Simulation summary

[HSE] C_3≡C• dangling bond near the interface of SiO2 on diamond(111), 0.9 Å into the diamond from interface 1 (remark: one site in one model; one charge is only metastable; this method failed its lab check on Si and SiC): vertical level above valence band of diamond (charge +1 to 0) = 0.41 eV, E_relax after vertical transition (+1 → 0) = 0.46 eV, configuration-coordinate difference ΔQ between the +1 and 0 charge states = 0.6 amu^½ Å